Calculated properties

amorphous InGaZnO4 of low density (5.24 g/cm³), O atom (bonded to 1 Ga and 2 Zn at 1.84 to 2.09 Å), defect-free, quenched sample 1 by r²SCAN with semicore states (remark: such values missed their lab check; a learned potential made the glass) -> ¹⁷O NMR quadrupolar coupling parameter C_Q 3.87 MHz